Simulation summary

the transition state of the gas-phase abstraction Ta((CH3)3CN)(N(CH3)2)3 + CH3 → Ta(CH3C(CH2)(CH3)N)(N(CH3)2)3 + CH4 (on the doublet potential energy surface) was studied in ωB97X-D3(BJ), where its r(C–H) for the bond being broken equals 1.33 Å, its Mayer bond order (MBO) of the C–H bond being broken equals 0.52, its C-H distance (forming bond) equals 1.36 Å and its Mayer bond order between the bond-forming C and H atoms equals 0.54.

A nearest-neighbor C_P–V_P pair in ZB indium monophosphide (ground-state structure at each charge state q) was studied in r2SCAN meta-GGA, where its relaxation volume ΔV_rel of the 0 charge state equals -30.9 Å^3, its biaxial strain coefficient of the defect formation energy ((001) plane, tensile positive), lowest value over all orientations, charge state 0 equals 85 meV/%, its maximum dE_f/dε over defect orientations for biaxial tensile strain in the (001) plane, charge state 0 equals 161 meV/%, its lowest slope of formation energy vs. tensile strain among defect orientations, uniaxial stress along [110], charge 0 equals 26 meV/% and its strain derivative of the defect formation energy for uniaxial stress along [110] (tensile strain positive), charge state 0, maximum over defect orientations equals 120 meV/%.

the surface reaction Si₃H₈* → SiH₃SiHSiH₃* + H* on CsCl-type RuSi (110), Ru/Si-terminated, carrying 7.2 Cl per nm² beforehand (surface cell area 0.97 nm²) was studied in harmonic transition-state theory on RPBE//rev-vdW-DF2 (remark: the surface itself rearranges; the layer rearranges into a higher form than its reference, and a lower one may exist; it may split as it lands; the barrier may be too high, as the path starts above the reactants' lowest state), where its log10 of the rate constant of the forward reaction in s⁻¹ at 200 °C equals 0.3, its log10 of the rate constant of the forward reaction in s⁻¹ at 300 °C equals 2.6 and its log10 of the rate constant of the forward reaction in s⁻¹ at 400 °C equals 4.2.

the product complex (PC) for TaH₃Cl₂ + H₂ → TaH₄Cl + HCl (protolysis, gas phase) (spin singlet) was studied in ωB97X-D3(BJ), where its entropy relative to the separated reactants at 298 K and 1 bar equals -99.2 J/(mol K) and its total Hirshfeld charge of the reactant 1 fragment equals -0.01 e.